DFT results

| compound | system | method | remark | bond length C-H [Å] | height above the adsorbate-free surface's top heavy atom [Å] |
|---|---|---|---|---|---|
| bare Ru(0001) | C atom (bonded to H and 2 C, and to Ru of the surface; C-C 1.44 to 1.46 Å, C-surface Ru 2.24 Å) of intact adsorbed Ru(acac)3, coverage 0.63 per nm² | r²SCAN+rVV10 | partly dissociated, with a bond stretched by over 18% | 1.09 | 2.2 |